According to r2SCAN meta-GGA, the (100) surface plane of Ba₂FO₃Sc [I4mm] (top layer Ba2FO3Sc, then Ba2FO3Sc) has a surface energy σ of 0.86 J m⁻².

At the r2SCAN meta-GGA level, the (011) surface of Hf2TiIr2In3 [Amm2] (ending in HfIn over In and, on the other side, ending in In over Ir and Hf) shows an avg. surface energy γs of 1.66 J m⁻² and a mean tensile surface stress averaged over in-plane directions of 1.7 N/m.

At the r²SCAN+rVV10 with HSE06 band edges level, a Zr_{Cu} center in Cu₂Te₃Zr [C2/m] (Wyckoff 4i, x = 0.05, y = 0, z = 0.15, growth conditions giving the defect its lowest formation energy) (remark: further charges may be stable) shows a formation energy with the Fermi level at midgap of 2.19 eV.

According to r²SCAN with HSE06 band edges, forsterite (Mg2SiO4) [Pnma] (remark: only lower bounds) has a p-type doping limit above the VBM of 0.77 eV and a depth of the n-type pinning level below EC of 0.63 eV.

At the r²SCAN with HSE06 band edges level, a Hfᵢ center in Hf₃N₂O₃ [Cm] shows a zero-phonon line energy E_ZPL for capture of a hole by the defect with charge +3 of 2.68 eV, an E_rel (h⁺ capture at q = +3) of 0.69 eV, an average phonon energy ⟨ħω⟩ for hole trapping at a defect of charge +3 of 64 meV, a lower bound on the electron–phonon coupling strength (Huang–Rhys S) for hole capture at defect charge +3 of 10.8, a crossing-point barrier for nonradiative multiphonon hole capture by the center in charge state +3 of 1.44 eV and a photoluminescence peak energy for radiative recombination of a valence-band hole with the defect in charge state +3 of 1.99 eV.

At the r²SCAN+U+rVV10 level, the (010) surface plane of C₄H₂₀MnN₄O₁₈V₆ [P1̄] (top layer O, then H and OH₂) shows an outward shift δz of outer O atoms with respect to mid-slab of 0.07 angstrom.

At the r²SCAN+rVV10 level, the (331) surface of Cs2HfI6 [Fm-3m] (ending in 2 I (out of CsI3) over CsI (out of CsI3) and Hf) shows an outward shift δz of outer I atoms with respect to mid-slab of -0.02 angstrom.

According to r2SCAN meta-GGA, Hf₂N₃Ti₂ [C2/m] has a calculated VBM–CBM gap of 0.00 eV.

According to r²SCAN+rVV10, the (1110) surface plane of ordered Mg₀.₂Cd₀.₈Te [I4̄m2] (top layer MgCd₄Te₅, then MgCd₄Te₅, from the bulk band edges) has a VBM depth below vacuum of 5.63 eV.

At the r²SCAN with HSE06 band edges level, an Oᵢ center in cristobalite-type AsBO₄ shows a trap level Et − Ev (0/−1) of 3.87 eV, a trap depth Ec − Et (0/−1) of 2.99 eV, a trap level Et − Ev (−1/−2) of 4.90 eV and a trap depth Ec − Et (−1/−2) of 1.96 eV.

According to HSE06 hybrid DFT, the V_{O}–La_{Hf} pair in monoclinic HfO₂ has a complex binding energy (Fermi level in the middle of the gap, energy released on pairing) of 1.27 eV, a complex binding energy (Fermi level at the conduction band minimum, energy released on pairing) of 0.18 eV and a complex binding energy (neutral pair from neutral constituents, energy released on pairing) of 4.24 eV.

At the r²SCAN+rVV10 level, the (001) surface plane of C₅H₃ClCuNS [P2₁/c] (top layer H, then H, C (out of CH), C (out of CN), Cl (out of CSCl), C, C, CS (out of CSCl), N (out of CN), H (out of CH), Cu and H) shows a surface energy σ of 0.24 J m⁻².